Crystal & Case & Theory & Remark & Result \\
\hline
freestanding Hf0.5Zr0.5O2 membrane with (-111) faces and 5 cation layers, derived from the monoclinic P21/c polymorph & alternating Hf/Zr layers, coverage of 1 HF per 44 Å² surface cell on each side & r2SCAN on r2SCAN+rVV10 geometries & not checked against measurements & surface energy γ (mean of both faces, relative to the crystal and free HF at 0 K) 0.5 J m⁻²; energy measured from the monoclinic (P21/c) bulk and a reservoir of free HF at 0 K 126.6 meV per cation; reaction energy per HF taken up by the bare film (negative if exothermic) -2.017 eV \\
vacuum-separated ZrO2 (111) slab containing 8 cation planes and constructed from the non-centrosymmetric orthorhombic structure (space group Pca2_1) & polar along c, each face carrying 4 H2O per 46 Å² cell, with 1 H⁺ fewer on the positive face and 1 more on the negative face & r2SCAN on r2SCAN+rVV10 geometries & not checked against measurements & surface energy γ (mean of both faces, relative to the crystal and free H2O at 0 K) -0.3 J m⁻²; energy measured from the monoclinic (P21/c) bulk and a reservoir of free H2O at 0 K -10.4 meV per cation; parent-crystal ΔE vs. bulk monoclinic (P21/c) 50.0 meV per cation; H2O uptake energy per cell with respect to the clean slab (negative values favor uptake) -10.110 eV \\
a free-standing (100) film of 6 cation layers cut from antipolar orthorhombic (Pbca) HfO2 & indexed on a 10.0 × 5.2 × 5.0 Å cell, with 1 × (O replaced by 2 F) on each face per 26 Å² cell & PBEsol on r2SCAN+rVV10 geometries & not checked against measurements & surface energy γ (mean of both faces, relative to the crystal and free HF and H2O at 0 K) 0.5 J m⁻²; ΔE vs. bulk m-phase (P21/c) and free HF and H2O at 0 K 171.0 meV per cation; parent-crystal ΔE vs. bulk monoclinic (P21/c) 42.3 meV per cation; substitution energy per O replaced with 2 F, relative to the clean slab, with HF as reactant and H2O as by-product (negative if exothermic) -2.425 eV; absolute vacuum-level difference between the two surfaces 0.00 eV \\